{"compound": "Ba2PbHf3O9", "space_group": "P4/mmm", "system": "-0.75% biaxial strain in the (110) plane", "method": "PBE", "total energy per atom referenced to zero strain [meV atom⁻¹]": 1.807, "average in-plane stress (tensile positive) [GPa]": -2.466}
{"compound": "Cs₆OCl₄", "space_group": "R3̄c, #167", "system": "(0001) biaxial strain, ε = -1%", "method": "PET-OMat-S+D3(BJ) (machine-learned potential)", "total energy per atom referenced to zero strain [meV atom⁻¹]": 0.595, "average in-plane stress (tensile positive) [GPa]": -0.255}
{"compound": "laffittite (HgAgAsS₃)", "system": "(010) biaxial strain, ε = +0.8%", "method": "PBE", "total energy per atom referenced to zero strain [meV atom⁻¹]": 0.423, "average in-plane stress (tensile positive) [GPa]": 0.412}
{"compound": "NbCoCu", "space_group": "Imma", "system": "-1.6% biaxial strain in the (001) plane", "method": "PET-OMat-S (machine-learned potential)", "total energy per atom referenced to zero strain [meV atom⁻¹]": 5.913, "average in-plane stress (tensile positive) [GPa]": -4.529}
{"compound": "Ga₃AlP₄", "space_group": "P4̄3m, #215", "system": "(001) biaxial strain, ε = -1.5%", "method": "PBEsol", "total energy per atom referenced to zero strain [meV atom⁻¹]": 4.183, "average in-plane stress (tensile positive) [GPa]": -2.164}
{"compound": "Mo₅Nb₂Ti", "space_group": "Cm, #8", "system": "(001) biaxial strain, ε = -2.4%", "method": "MACE-MPA-0 (machine-learned potential)", "total energy per atom referenced to zero strain [meV atom⁻¹]": 23.47, "average in-plane stress (tensile positive) [GPa]": -9.876}
{"compound": "Hf₂SrBaO₆", "space_group": "P4/mmm, #123", "system": "[001] axis strained uniaxially by -2%", "method": "PBEsol", "total energy per atom referenced to zero strain [meV atom⁻¹]": 6.373, "stress along the uniaxial loading direction (positive for tension) [GPa]": -7.246}
{"compound": "ZnMgO₂", "space_group": "P3m1, #156", "system": "+2.4% biaxial (0001) strain at constant perpendicular cell length", "method": "PBE", "total energy per atom referenced to zero strain [meV atom⁻¹]": 11.83, "average in-plane stress (tensile positive) [GPa]": 6.316}